Rb3NiO2(TeO3) (P-1) was studied in r²SCAN, where its density equals 3.97 g/cm³, its energy above competing phases equals 48 meV/atom and its cohesive energy equals 3.78 eV/atom. tetragonal manganese selenide (MnSe) (P4/nmm, tetragonal) was studied in PBE, where its net moment equals 0.0 μB per atom. Within r²SCAN, tetragonal Rb2ZnCo2S4 (P42/nnm, tetragonal) is found to have a theoretical least direct gap of 1.42 eV. orthorhombic rubidium copper trichloride (RbCuCl3) (Pnma, orthorhombic) was studied in r²SCAN, where its density equals 3.33 g/cm³, its energy above competing phases equals 36 meV/atom and its cohesive energy equals 3.06 eV/atom. Within r²SCAN, tetragonal CuMnSeI (P4/nmm, tetragonal) is found to have a net moment of 0.0 μB per atom. Within PBE, orthorhombic barium zinc fluoride (BaZnF4) (Cmc21, orthorhombic) is found to have an energy of formation of -3.1 eV per atom. trigonal La6Ru3I2 (P-3m1, trigonal) was studied in r2SCAN+rVV10, where its volume equals 31 Å³ per atom. Within PBE, WP (P-6m2) is found to have a bulk modulus of 242 GPa. AuCu3-type MgPd3 was studied in r²SCAN, where its theoretical band gap equals 0.0 eV. tetragonal Sr2PbTiO6 (I4/m, tetragonal) was studied in r2SCANh, where its theoretical band gap equals 3.1 eV. Within r²SCAN, TiSiS (P4/nmm) is found to have a net moment of 0.0 μB per atom. Within r2SCAN fit to orders, cubic CoRh2Se4 (Fd-3m, cubic) (transition: Néel) is found to have a Curie-Weiss temperature by the fit to orders of -576 K, a magnon bandwidth by the fit to orders of 77 meV and a magnon speed by the fit to orders of 41.5 km/s. triclinic BaAlSi5O2N7 (P1, triclinic) was studied in r²SCAN, where its volume equals 12 Å³ per atom. monoclinic Ti3Se2S2Cl4 (P2, monoclinic) was studied in HSEsol, where its volume equals 23 Å³ per atom. Within r²SCAN, orthorhombic divanadium phosphide (V2P) (Pmmn, orthorhombic) is found to have a volume of 13 Å³ per atom. cesium silver indium chloride double perovskite (Fm-3m, cubic) was studied in r²SCAN, where its density equals 4.00 g/cm³, its energy above competing phases equals -17 meV/atom and its cohesive energy equals 3.13 eV/atom. Within r²SCAN, trigonal PaRhP (P-3m1, trigonal) is found to have an energy of formation of -1.3 eV per atom. Within PBE, monoclinic NaCr3O6 (C2/c, monoclinic) is found to have a net moment of 0.0 μB per atom. Sc7As3 (P63mc) was studied in PBE, where its net moment equals 0.1 μB per atom. cubic sodium tetrafluoroberyllate (Na2BeF4) (Fd-3m, cubic) was studied in r²SCAN, where its density equals 2.89 g/cm³, its energy above competing phases equals 63 meV/atom and its cohesive energy equals 4.54 eV/atom. Measurements on Na2BeF4 (Pnma) find a density of 2.47 g/cm³. Within r²SCAN, CdSbO2F (Pnma) is found to have a theoretical least direct gap of 2.53 eV. trigonal Sn2TeS6 (P-31m, trigonal) was studied in PBE, where its density equals 3.63 g/cm³, its energy above competing phases equals 33 meV/atom and its cohesive energy equals 3.24 eV/atom. Within r²SCAN, triclinic Sc2TcO5 (P1, triclinic) is found to have an energy of formation of -3.0 eV per atom. Within r2SCAN+rVV10, rhombohedral SrCaNCl (R-3m, rhombohedral) is found to have a net moment of 0.0 μB per atom.